Computed values

Mn3NiN in P4/mmm was studied in r2SCAN meta-GGA, where its magnetic moment equals 1.0 μB per atom.
NaCo2GaSe4 in I-42m was studied in r2SCAN meta-GGA, where its magnetic moment equals 0.0 μB per atom.